Computed values

crystal  symmetry  system  method  remark  result
Ca2GeS4  Fddd  (001)-oriented surface, d_slab = 11.3 Å  HSE06  -  theoretical band gap 3.3 eV
FePd2O6  -  Pt substituting for Pd in a sheet, 1 in 8  r2SCAN  doubtful: the cells may be in different spin or electronic states, so their differences needn't come from the stated change  density of electronic states g(E) within roughly 0.4 eV on either side of the Fermi level 0.258 states/eV per atom; electron spin polarization in an energy window around EF 19.00 %; total spin moment ms of the cell 14.8 μB; largest atomic spin magnetic moment 3.473 μB
Ru2CoAg  P3m1  -  PBEsol  -  bulk modulus K 223 GPa
Nb3WMo2  -  (010)-oriented slab, ~8 Å thick ({100} of the parent tetragonal lattice), outermost Mo replaced by Ta  HSE06  -  electron work function 3.8 eV
Co2Pd3Ni4  C2/m  (001)-oriented surface, d_slab = 16.5 Å  PET-OMat-S (machine-learned potential)  -  γ_surf 1.9 J m-2
Ru6CuIr2Co6  Cm  -  HSE06  not the ground state  theoretical band gap 0.0 eV
La3FeC3  Cmcm  (001)-oriented surface, d_slab = 8.2 Å  PBEsol  -  γ_surf 1.0 J m-2
Y2Rh3Cu  R-3m  Ag substituting for Cu, 1 in 4  optB88-vdW  doubtful: it includes the strain energy of another functional's geometry  substitutional energy 0.6 eV
Na2SnBr4  Cmmm  -  HSE06  -  a 8.521 Å; b lattice parameter 12.24 Å; lattice constant c 4.313 Å
ordered LaP0.2As0.8  Immm  (100)-oriented surface, d_slab = 8.6 Å  PET-OMat-S (machine-learned potential)  -  γ_surf 1.0 J m-2
Pt5Au4  I4/mmm  Pt_Au^{×}, 27-site supercell  r2SCAN  doubtful  density of electronic states g(E) within roughly 0.4 eV on either side of the Fermi level 0.978 states/eV per atom
Bi2SSeI2  -  Cl substituting for I (site 2 of 2) in a sheet, 1 in 12  PBEsol  doubtful  E_vac − E_CBM 4.5 eV
Hf3Zr3NiSb2  P31m  neutral Sb vacancy, 27-atom cell, from the pure elements  SOGGA  doubtful: it includes the strain energy of another functional's geometry  E_form 4.9 eV
Zr2Pt2Ga  C2/c  (100) surface, 8.8 Å film  r2SCAN  -  γ_surf 1.9 J m-2
ordered Sn0.0625Ge0.1875Si0.75  Cm  Va_Si^{×} (site 3 of 12), 48-site supercell  PBEsol  doubtful: the moment doesn't fit the electron count, so bands are partly filled on this k-mesh  total spin moment ms of the cell 0.666 μB; largest atomic spin magnetic moment 0.065 μB
L12 Pt3Ag  Pm-3m  (311) surface, 3.6 Å film  r²SCAN+SOC  -  electron work function 5.0 eV
MoWCoNi4Cu  I4mm  -  PBEsol  -  density ρ 11.30 g/cm³; mean nearest-neighbour distance 2.537 Å; a 5.094 Å; lattice constant c 14.43 Å; mean interatomic distance between tungsten and its 12 nearest neighbouring atoms 2.546 Å; mean interatomic distance between molybdenum and its 12 nearest neighbouring atoms 2.551 Å
AlBrI2  Cm  neutral I vacancy (2-fold site), 36-atom cell  r²SCAN+D4  -  total spin moment ms of the cell 1 μB; largest atomic spin magnetic moment 0.124 μB
La2Ni2Sn  P4/mbm  -  r2SCAN  -  density of electronic states g(E) within roughly 0.4 eV on either side of the Fermi level 0.691 states/eV per atom
MgFe4Rh5  P4/mmm  (110)-oriented surface, d_slab = 6.3 Å  HSE06  doubtful: it includes the strain energy of another functional's geometry  γ_surf 2.1 J m-2
Ca3Ag4Al7  P-1  Va_Al^{×} (10-fold site), 28-site supercell  HSE06  -  density of electronic states g(E) within roughly 0.4 eV on either side of the Fermi level 0.337 states/eV per atom
TlCdSbBr6  P312  (11-20)-oriented surface, d_slab = 7.1 Å  r²SCAN+rVV10  -  γ_surf 0.2 J m-2
MgSc4Ag5  P4/mmm  (101)-oriented surface, d_slab = 9.8 Å  HSEsol  -  density of electronic states g(E) within roughly 0.2 eV on either side of the Fermi level 0.568 states/eV per atom
Sn3Si3CGe5  Cm  Va_Ge^{×} (site 2 of 5), 36-site supercell  HSE06  -  density of electronic states g(E) within roughly 0.4 eV on either side of the Fermi level 0.125 states/eV per atom